Computed values

* C7H6CuN4 in Cmcm: r²SCAN+rVV10 bulk over shear modulus 2.82, longitudinal sound speed 4.60 km/s, transverse sound speed 2.26 km/s, mean sound speed 2.54 km/s, Debye temperature 344 K, minimum lattice thermal conductivity 1.1 W/(m K)
* Sr3SiO5 in P4/ncc: r2SCAN meta-GGA bulk over shear modulus 1.24, longitudinal sound speed 5.28 km/s, transverse sound speed 3.29 km/s, mean sound speed 3.63 km/s, Debye temperature 443 K, minimum lattice thermal conductivity 1.1 W/(m K)
* CaCoRhSi2 in I-4m2, No. 119: r2SCAN meta-GGA (remark: metallic, and in good metals electrons carry most of the heat) bulk over shear modulus 1.48, longitudinal sound speed 6.63 km/s, transverse sound speed 3.95 km/s, mean sound speed 4.37 km/s, Debye temperature 520 K, minimum lattice thermal conductivity 1.3 W/(m K)
* Sc3Ni2Cu2 in C2/m, No. 12: r2SCAN meta-GGA (remark: metallic, and in good metals electrons carry most of the heat) bulk over shear modulus 3.87, longitudinal sound speed 4.95 km/s, transverse sound speed 2.17 km/s, mean sound speed 2.45 km/s, Debye temperature 290 K, minimum lattice thermal conductivity 0.82 W/(m K)
* La2AgAuZn4 in Amm2: r2SCAN meta-GGA (remark: metallic, and in good metals electrons carry most of the heat) bulk over shear modulus 3.15, longitudinal sound speed 3.55 km/s, transverse sound speed 1.68 km/s, mean sound speed 1.89 km/s, Debye temperature 205 K, minimum lattice thermal conductivity 0.51 W/(m K)
* SnO(SeO3) in Ima2, No. 46: r2SCAN meta-GGA bulk over shear modulus 1.90, longitudinal sound speed 4.58 km/s, transverse sound speed 2.55 km/s, mean sound speed 2.84 km/s, Debye temperature 346 K, minimum lattice thermal conductivity 0.90 W/(m K)
* Ca2PtAl in R3m, No. 160: r²SCAN+rVV10 (remark: metallic, and in good metals electrons carry most of the heat) bulk over shear modulus 4.14, longitudinal sound speed 3.11 km/s, transverse sound speed 1.33 km/s, mean sound speed 1.50 km/s, Debye temperature 146 K, minimum lattice thermal conductivity 0.34 W/(m K)
* Cd4Te3S in Pmn21: r²SCAN+rVV10 bulk over shear modulus 3.39, longitudinal sound speed 3.40 km/s, transverse sound speed 1.57 km/s, mean sound speed 1.76 km/s, Debye temperature 166 K, minimum lattice thermal conductivity 0.36 W/(m K)
* Rb2NaIrCl6 in P-3m1: r²SCAN+rVV10 bulk over shear modulus 1.98, longitudinal sound speed 2.48 km/s, transverse sound speed 1.36 km/s, mean sound speed 1.52 km/s, Debye temperature 151 K, minimum lattice thermal conductivity 0.32 W/(m K)
* BiCrSnO6 in P42nm, No. 102: r²SCAN+U bulk over shear modulus 2.08, longitudinal sound speed 6.53 km/s, transverse sound speed 3.54 km/s, mean sound speed 3.95 km/s, Debye temperature 514 K, minimum lattice thermal conductivity 1.5 W/(m K)
* Mn2NbAl in Fm-3m: r2SCAN meta-GGA (remark: metallic, and in good metals electrons carry most of the heat) bulk over shear modulus 1.61, longitudinal sound speed 5.43 km/s, transverse sound speed 3.17 km/s, mean sound speed 3.51 km/s, Debye temperature 424 K, minimum lattice thermal conductivity 1.1 W/(m K)
* Fe6Zn2CN in C2/m, No. 12: r2SCAN meta-GGA (remark: metallic, and in good metals electrons carry most of the heat) bulk over shear modulus 1.90, longitudinal sound speed 6.20 km/s, transverse sound speed 3.45 km/s, mean sound speed 3.84 km/s, Debye temperature 511 K, minimum lattice thermal conductivity 1.5 W/(m K)
* Cr3Co in Pm-3n: r2SCAN meta-GGA (remark: metallic, and in good metals electrons carry most of the heat) bulk over shear modulus 1.23, longitudinal sound speed 5.99 km/s, transverse sound speed 3.74 km/s, mean sound speed 4.12 km/s, Debye temperature 541 K, minimum lattice thermal conductivity 1.5 W/(m K)
* K2S3O6 in Pnma, No. 62: r2SCAN meta-GGA bulk over shear modulus 2.16, longitudinal sound speed 3.61 km/s, transverse sound speed 1.93 km/s, mean sound speed 2.16 km/s, Debye temperature 247 K, minimum lattice thermal conductivity 0.62 W/(m K)
* Rb3Cu3As2 in R-3m, No. 166: r²SCAN+rVV10 bulk over shear modulus 2.42, longitudinal sound speed 2.99 km/s, transverse sound speed 1.54 km/s, mean sound speed 1.73 km/s, Debye temperature 173 K, minimum lattice thermal conductivity 0.38 W/(m K)
* ordered Ba0.5Sr0.5S in P4/nmm, No. 129: r²SCAN+rVV10 bulk over shear modulus 1.66, longitudinal sound speed 4.74 km/s, transverse sound speed 2.74 km/s, mean sound speed 3.04 km/s, Debye temperature 291 K, minimum lattice thermal conductivity 0.59 W/(m K)
* CuSnBi in F-43m: r2SCAN meta-GGA (remark: metallic, and in good metals electrons carry most of the heat) bulk over shear modulus 7.34, longitudinal sound speed 2.98 km/s, transverse sound speed 1.01 km/s, mean sound speed 1.15 km/s, Debye temperature 118 K, minimum lattice thermal conductivity 0.33 W/(m K)
* TaF5 in Pnma, No. 62: r²SCAN+rVV10 bulk over shear modulus 2.42, longitudinal sound speed 2.20 km/s, transverse sound speed 1.14 km/s, mean sound speed 1.27 km/s, Debye temperature 153 K, minimum lattice thermal conductivity 0.41 W/(m K)
* FeGa2S4 in I-4, No. 82: r2SCAN meta-GGA bulk over shear modulus 2.17, longitudinal sound speed 4.61 km/s, transverse sound speed 2.46 km/s, mean sound speed 2.75 km/s, Debye temperature 296 K, minimum lattice thermal conductivity 0.69 W/(m K)
* SmMn6Ge6 in P6/mmm, No. 191: r2SCAN meta-GGA (remark: metallic, and in good metals electrons carry most of the heat) bulk over shear modulus 1.39, longitudinal sound speed 5.63 km/s, transverse sound speed 3.41 km/s, mean sound speed 3.77 km/s, Debye temperature 457 K, minimum lattice thermal conductivity 1.2 W/(m K)
* Cs3ZnBr5 in I4/mcm: r²SCAN+rVV10 bulk over shear modulus 1.70, longitudinal sound speed 2.47 km/s, transverse sound speed 1.42 km/s, mean sound speed 1.57 km/s, Debye temperature 140 K, minimum lattice thermal conductivity 0.26 W/(m K)
* VFeB4 in P6/mmm: r2SCAN meta-GGA (remark: metallic, and in good metals electrons carry most of the heat) bulk over shear modulus 1.40, longitudinal sound speed 9.11 km/s, transverse sound speed 5.51 km/s, mean sound speed 6.09 km/s, Debye temperature 919 K, minimum lattice thermal conductivity 2.9 W/(m K)
* La2Pt3P in Fmmm, No. 69: r2SCAN meta-GGA (remark: metallic, and in good metals electrons carry most of the heat) bulk over shear modulus 3.93, longitudinal sound speed 3.78 km/s, transverse sound speed 1.65 km/s, mean sound speed 1.86 km/s, Debye temperature 198 K, minimum lattice thermal conductivity 0.50 W/(m K)
* Ni2ZnGe in P4/mmm: r2SCAN meta-GGA (remark: metallic, and in good metals electrons carry most of the heat) bulk over shear modulus 4.01, longitudinal sound speed 5.09 km/s, transverse sound speed 2.20 km/s, mean sound speed 2.49 km/s, Debye temperature 325 K, minimum lattice thermal conductivity 1.0 W/(m K)